First-principles data

* cubic yttrium oxide, Zr–O complex (Zr_Y–O_i), charge +1, on the Y site with 6 O at 2.25 to 2.33 Å, atom: Y with 7 O at 2.24 to 2.50 Å, 2.4 Å from the defect: HSE06 ΔSCF on r2SCAN geometries (remark: such values missed their lab check, which had only other elements) ΔEB(Y 3d) relative to the same site in the perfect lattice 0.62 eV, Y 3d binding energy minus its site-averaged value in the defect-free lattice 0.59 eV
* zinc-blende GaAs [F-43m], Be on Ga's site next to O on As's site, charge 0: r²SCAN (remark: such values missed their lab check; one k-point can split like atoms by about 0.3 eV) initial-state As 3d core-level shift (CLS) in binding energy vs. pristine bulk, mean over 3 atoms 3.0 Å from the defect centre -0.23 eV, initial-state As 3d core-level shift (CLS) in binding energy vs. pristine bulk, mean over 2 atoms 4.0 Å from the defect centre 0.06 eV, initial-state As 3d core-level shift (CLS) in binding energy vs. pristine bulk, mean over 3 atoms 5.1 Å from the defect centre 0.01 eV
* Se replacing a dangling-bond N atom whose back-bonds go to two Si and one Ga, near an interface of Si3N4 on polar Al0.25Ga0.75N, 1.4 Å into amorphous Si3N4 from interface 1 (metal-polar Al0.25Ga0.75N(0001)/Si3N4): r²SCAN (remark: one site in one model; one charge is only metastable; the glass itself may hold the carrier; the carrier is trapped on other atoms nearby; the same calculation in HSE06 missed its lab check) (+1/0) charge transition level above the VBM of Al0.25Ga0.75N 0.37 eV
* Si0.5Ge0.5(100) slab with one Si-bound OH and one Ge-bound H per dimer, alternating between the two sides of the row, C atom (in C8H25N4Zr; bonded to 3 H and N; one of 8 alike) of reacted Zr(NMe2)4 (turned into C8H25N4Zr (with H from the slab, on O)), adsorbed at an areal density of 0.82/nm²: HSE06 ΔSCF on r2SCAN+rVV10 geometries (remark: not checked against measurements; one random arrangement of the alloy; other products may be lower) C 1s core-level shift (CLS) vs. gas-phase Zr(NMe2)4 C bonded to 3 H and N, mean of 8 alike atoms -0.55 eV
* amorphous SiO2 surface with 4.1 OH groups per square nanometer, reaction O-H* + O-Si(OH)3* → (O)2Si(OH)2* + H2O (condensation; following O-H* + SiCl4 → O-SiCl3* + HCl and then O-SiCl3* + H2O → O-SiCl2(OH)* + HCl and then O-SiCl2(OH)* + H2O → O-SiCl(OH)2* + HCl and then O-SiCl(OH)2* + H2O → O-Si(OH)3* + HCl; the grafted Si is bonded to one O of the surface), computational cell spanning 1.45 nm^2: HSE06-D3(BJ)//r2SCAN+rVV10 (remark: not checked against measurements; one patch of a glass that a learned potential made) Ea as the largest rise from a minimum to a saddle point 1.12 eV, barrier of the reverse reaction (largest minimum-to-saddle energy rise) 0.86 eV
* gallium zinc oxide (amorphous, 1 Ga per 2 Zn), Zn atom (neighbours O at 1.90 and 1.93 Å; nearest metal Zn at 2.59 Å; 2.83 Å from the defect) at an O vacancy holding one H (charge 0; as H on metal; the missing O was bonded to 1 Ga and 3 Zn; nearest metals Ga at 2.0 Å, Zn at 2.0 Å, Zn at 2.5 Å, Zn at 2.5 Å and Zn at 2.8 Å): r²SCAN (remark: not checked against measurements; a learned potential made the glass; the isotropic part lacks core polarization; this form is never the stable one in HSE06) isotropic HFCC of ⁶⁷Zn 361 MHz, ⁶⁷Zn hyperfine tensor eigenvalue closest to zero 349 MHz, intermediate-magnitude principal value of the ⁶⁷Zn hyperfine tensor 354 MHz, principal ⁶⁷Zn hyperfine coupling constant of largest magnitude 380 MHz
* an intermediate of the gas-phase protolysis IrClF5 + HCl → IrCl2F4 + HF, quartet, whose only reacting bonds are the old Ir-F and the new H-F: PBE0-D3(BJ)//ωB97X-D3(BJ) (remark: not checked against measurements; strong spin-orbit coupling is left out) enthalpy relative to the separated reactants at 298 K 32.8 kJ mol⁻¹
* H in an interstitial position in amorphous In-Ga-Sn-Zn oxide (In:Ga:Sn:Zn = 2:1:1:2), simulation cell of 145 atoms, sample ID 2: r2SCAN + transition-state theory (remark: a learned potential made the glass; the activation energy is too high, to judge by measurements on In-Ga-Zn oxides) activation energy of diffusion for the defect in the +1 charge state, 100–400 °C 1.29 eV, base-10 logarithm of the diffusivity prefactor D0 in cm²/s in the +1 charge state, 100–400 °C -1.2
* β-ZrF4(100) with one added ZrF4 unit, reaction Zr* + F* + SiI4(g) → ZrI* + SiFI3(g) at the added Zr atom (originally bonded to 6 F), 1.54 nm² cell: r2SCAN+rVV10 (remark: not checked against measurements) reaction energy of the ligand's uptake -0.18 eV
* elementary step W(C2H5)F* + * → WF* + C2H5* on W(110): harmonic transition-state theory on r2SCAN+rVV10//rev-vdW-DF2 (remark: the same calculation in rev-vdW-DF2 missed its lab check on barriers) log₁₀ of the forward rate constant kf (s⁻¹) at 200 °C 4.2, log₁₀ of the forward rate constant kf (s⁻¹) at 300 °C 5.7, log₁₀ of the forward rate constant kf (s⁻¹) at 400 °C 6.8, log10 kb (s⁻¹ per site, unit coverages) at 300 °C 4.5
* wurtzite gallium nitride, Ag at the Ga position, charge +1, spin 3/2, about C3v symmetry, nucleus: N with 4 Ga at 1.93 to 1.96 Å, 4.93 Å from the atom with the most spin, mean of 6 alike: HSE06 local p-channel spin population (PAW-sphere projection) 0.025 electrons
* amorphous La2Si2O7, one Kr atom, at one cell's bottleneck, in a ring of 5 La and 5 O atoms, centred 1.63 Å from the nearest atom of the undisturbed glass, closest contact Kr to O 2.67 Å: transition-state theory on r2SCAN+rVV10 (remark: not checked against measurements; a learned potential made the glass; bonds of the glass change; a lower path may be missing; the top is approximate, as no saddle converged; uncertain by an order of magnitude or more; a real film may be far more permeable) log10 P at 25 °C for that cell (dilute-gas permeability P in mol/(m·s·Pa)) -71.8, log10 P at 200 °C for that cell (dilute-gas permeability P in mol/(m·s·Pa)) -50.6, log10 P at 400 °C for that cell (dilute-gas permeability P in mol/(m·s·Pa)) -39.8, log10 P at 900 °C for that cell (dilute-gas permeability P in mol/(m·s·Pa)) -28.9
* amorphous oxide with a metal composition of In:Ga:Zn = 2:1:1, Zn atom (bonded to 4 O; 3.89 Å from the defect) at an O vacancy (charge +2; the missing O was bonded to 1 In, 2 Ga and 1 Zn; nearest metals Ga at 2.1 Å, Ga at 2.3 Å, In at 2.7 Å, Ga at 3.0 Å and Zn at 3.0 Å): LAK on r2SCAN geometries (remark: such values missed their lab check; a learned potential made the glass; includes a lasting rearrangement of the glass) C_Q (e²qQ/h) of ⁶⁷Zn 21.0 MHz
* cubic ScAl [Pm-3m], V_Sc–B complex, B coordination: 4 Al + 3 Sc, vacancy E_f included, B ref.: B2H6 with H2 evolved, Sc ref.: pure element: r²SCAN (remark: not checked against measurements; a site further from the vacancy may bind it more) E_sol (no ZPE) 2.79 eV, dissolution energy including zero-point vibrational energy 2.41 eV
* S/Mo(100) at a coverage of 1.3 atoms/nm², recoil ejection of S from the surface, outward normal impulse on an outermost sulfur atom bound to the surface via 5 molybdenum neighbors, recoil energy 7.391 eV, one trajectory in a 0.79 nm² simulation cell at 0 K: r2SCAN molecular dynamics maximum attractive force on the departing S atom 3.86 eV/Å, upward displacement of the S atom at maximum force 0.98 Å, zenith angle of the direction of travel as the ejected S clears the surface 1 degrees, E∥ of S as it clears the surface 0.00 eV, slab kinetic energy at the moment of S escape 0.16 eV, greatest atomic displacement in the substrate at the instant the recoiling S escapes 0.19 Å
* gallium zinc oxide (amorphous, 5 Ga per 1 Zn), Ga atom (bonded to 4 O; 3.74 Å from the defect) at an O vacancy (charge +2; the missing O was bonded to 3 Ga; nearest metals Ga at 1.6 Å, Ga at 2.2 Å, Ga at 2.6 Å, Ga at 3.3 Å and Ga at 3.4 Å): LAK on r2SCAN geometries (remark: such values missed their lab check; a learned potential made the glass; includes a lasting rearrangement of the glass) ⁷¹Ga quadrupole coupling C_Q (eQV_zz/h) -22.9 MHz
* indium gallium oxide (amorphous, 3 In per 1 Ga), O atom (bonded to 4 In; 3.46 Å from the defect) at an O vacancy (charge +2; the missing O was bonded to 2 In and 2 Ga; nearest metals Ga at 2.0 Å, Ga at 2.1 Å, In at 2.6 Å, In at 2.7 Å and In at 3.6 Å): HSE06 on r2SCAN geometries (remark: such values missed their lab check; a learned potential made the glass) ¹⁷O QCC (C_Q) -1.68 MHz
* an O vacancy with added 2 F near the interface of amorphous HfO2 on amorphous Al2O3, 0.1 Å into the amorphous Al2O3 from interface 1: HISS (remark: one site in one model; includes a wider rearrangement of the stack; involves a charge at which the stack's own anions bond to each other; its depth differs with its charge; the same calculation in HSE06 missed its lab check) (+2/0) charge transition level above the a-HfO2 VBM 1.87 eV
* diamond cubic silicon, Ti in an interstitial position, charge 0, spin 1, about C3v symmetry, nucleus: Si with 4 Si at 2.36 Å, 5.96 Å from the atom with the most spin, mean of 3 alike: HSE06 (remark: the ground state is unsure) net spin within the atom's Voronoi cell -0.001 electrons, s-orbital spin population in the atom's PAW sphere -0.001 electrons
* scission of surface-bound RuCl2(CO) into surface-bound RuCl2 and CO on the Al/Ru termination of RuAl(110): optB88-vdW//rev-vdW-DF2 (remark: this method puts whole depositions too far uphill) reaction energy relative to isolated adsorbed species, without coadsorbate interactions -0.24 eV
* amorphous oxide with a metal composition of In:Ga:Zn = 1:1:2, O atom (neighbours Zn at 1.83 Å (which has 3 O), Ga at 1.86 Å (4 O), Ga at 1.91 Å (4 O); 3.4 Å from the defect) at an O vacancy (charge +2; the missing O was bonded to 2 In and 2 Zn; nearest metals Zn at 1.8 Å, In at 2.3 Å, In at 2.3 Å, Zn at 2.8 Å and Ga at 3.3 Å): r2SCAN with half a core hole (remark: such values missed their lab check; a learned potential made the glass) shift in the O K-edge absorption threshold with respect to the same atom without the defect -0.05 eV, centre-of-gravity shift of the O K-edge absorption spectrum with respect to the same atom in the defect-free cell 0.64 eV
* amorphous InGaZnO4 surface with 6.9 OH groups per nm², band of the Ga-O stretch of OH bonded to Ga and Ti (one mode per cell) at the reacting site after the step O-H* + TiCl4 → O-TiCl3* + HCl, slab model with a cell area of 1.2 nm²: r2SCAN+rVV10 (remark: not checked against measurements; one small patch, and a learned potential made the glass; the product may have lower forms) out-of-plane IR intensity per cell 8.3 km/mol
* aqueous-phase reaction [SiF3(BH3)]⁻ + HF → [BH4]⁻ + SiF4, undissociated species, c = 1 mol/L, pure H2O as implicit solvent only: LC-ωPBE-D3(BJ)/SMD//B3LYP-D4 (remark: checked against only a few measurements; the continuum hydrates HF too weakly; continuum solvation is poor at so high a charge) ΔG at 25 °C -51.6 kJ mol⁻¹
* gaseous IrCp(vtms), name: (cyclopentadienyl)(vinyltrimethylsilane)iridium: binary-encounter-Bethe (BEB) theory on G0W0 levels//ωB97X-D3(BJ) (remark: not checked against measurements) ionization rate constant Kiz for Maxwellian electrons at Te = 2 eV 2.8e-15 m³/s, ionization rate constant Kiz for Maxwellian electrons at Te = 3 eV 1.5e-14 m³/s, ionization rate constant Kiz for Maxwellian electrons at Te = 5 eV 7.5e-14 m³/s, ionization rate constant Kiz for Maxwellian electrons at Te = 10 eV 3.3e-13 m³/s